First-principles data

| Crystal | Symmetry | Case | Functional | Result |
|---|---|---|---|---|
| Ca1 F6 La1 Na1 | P3 | lanthanum-site hafnium (Hf_La), site fraction 1/6 | r²SCAN | lattice constant a 6.066 Å; c-axis length 3.685 Å; average nearest-neighbor distance at the 9-coordinate dopant site 2.177 Å; lattice volume change on a per-atom basis -1.629 % |
| NaP | - | (001) film, about 10 Å thick | PBEsol | lattice constant a 5.610 Å; b lattice parameter 5.993 Å; mean nearest-neighbor separation 2.556 Å; thickness excluding van der Waals radii 9.083 Å |